Computed values

* Zn and Ta co-doped wurtzite AlN (16.7% and 8.33% of cation sites, respectively), fully relaxed, single Al$_{36}$Zn$_{8}$Ta$_{4}$N$_{48}$ SQS: r²SCAN+rVV10 effective coordination number of N 3.9, mean bond length of N 1.913 Å
* F atom loss from gaseous C$_{2}$F$_{3}$Cl to form CF$_{2}$CCl, parent molecule: chlorotrifluoroethylene: CCSD(T)//ωB97X-D3(BJ) (remark: not checked against measurements) bond dissociation energy at 0 K 5.03 eV
* amorphous In-Ga mixed oxide with a molar In-to-Ga ratio of 3:1, Ga atom (bonded to 4 O; 2.93 Å from the defect) at interstitial H (charge +1; as a hydroxyl; nearest metals In at 2.5 Å, In at 2.7 Å, In at 2.7 Å, Ga at 2.8 Å and Ga at 2.9 Å): HSE06 on r²SCAN geometries (remark: such values missed their lab check; a learned potential made the glass; includes a lasting rearrangement of the glass) quadrupole coupling C_Q of ⁷¹Ga 11.0 MHz
* gaseous CrH, name: chromium monohydride: ωB97X-D3(BJ) zero-point energy 0.099 eV, harmonic wavenumber 1596 cm-1
* elementary step SiCl$_{2}$CH$_{3}$* → CH$_{3}$* + SiCl$_{2}$* over silicon-terminated ZrSi$_{2}$(021) indexed with c < a < b: rev-vdW-DF2 C-Si distance in the transition state (breaking bond) 2.11 Å, magnitude of the transition state's imaginary frequency (rigid slab) 181 cm-1, net Bader charge on the adsorbate in the transition state -0.65 e, zero-point correction to the forward barrier -0.07 eV
* gaseous Y(iPr-fmd)2, name: bis(N,N'-diisopropylformamidinato)yttrium: ωB97M-V without VV10//ωB97X-D3(BJ) dipole moment 2.31 D
* diamond-cubic germanium [Fd-3m], vacancy, at the measured lattice, charge -2, spin 1, about C3v symmetry, nucleus: Ge with 4 Ge at 2.45 to 2.47 Å, 4.27 Å from the atom with the most spin, mean of 6 alike: DD-PBE0 on HSE06 geometries (remark: the ground state is unsure; probably depends on the cell's size; sensitive to the k-mesh; the isotropic part lacks core polarization) isotropic ⁷³Ge hyperfine coupling a -2.90 MHz, axial ⁷³Ge hyperfine coupling b (A∥ = a + 2b) -0.99 MHz
* Rh self-diffusion in bulk fcc Rh: DFT (PBEsol) (remark: the same calculation in r2SCAN missed its lab check) formation energy of the Rh vacancy 2.05 eV, formation energy of the Rh self-interstitial 7.09 eV
* reaction Ti(CH3CH(CH3)O)4(NH3)* → Ti(CH3CH(CH3)O)3(NH3)* + CH3CH(CH3)O* on N/Ti-terminated TiN(100): harmonic transition-state theory on r²SCAN+rVV10//rev-vdW-DF2 (remark: the same calculation in rev-vdW-DF2 missed its lab check on barriers) log10 of the forward rate constant in s⁻¹ (200 °C) 0.5, log10 of the forward rate constant in s⁻¹ (300 °C) 2.6, log10 of the forward rate constant in s⁻¹ (400 °C) 4.1
* MoO2Cl2 adsorbed on fluorinated rutile TiO2(110), with 5.2 terminal F and 5.2 bridging F per nm², coverage 0.87 per nm², intact: HSE06-D3//r²SCAN+rVV10 (remark: not checked against measurements; depends on the slab's thickness; the surface is metastable, as it has a lower form) adsorption energy (negative if bound) -0.60 eV
* copper dialuminide [I4/mcm], Ti_Al + C_i defect complex, θ phase structure, 96-site supercell, 4.62 Å apart, sharing 1 host neighbour, C beside 4 Al: r2SCAN meta-GGA (remark: not checked against measurements; the interaction reaches far, so further shells and periodic images may matter) binding energy (positive if they attract) 0.133 eV
* amorphous In-Zn oxide (In:Zn = 1:3), O atom (bonded to 2 In and 2 Zn; 3.57 Å from the defect) at interstitial H (charge +1; as a hydroxyl; nearest metals Zn at 2.5 Å, In at 2.6 Å, Zn at 2.6 Å, Zn at 2.6 Å and Zn at 2.6 Å): LAK on r²SCAN geometries (remark: such values missed their lab check; a learned potential made the glass; the sign means little, as η is near 1) quadrupole coupling C_Q of ¹⁷O -1.50 MHz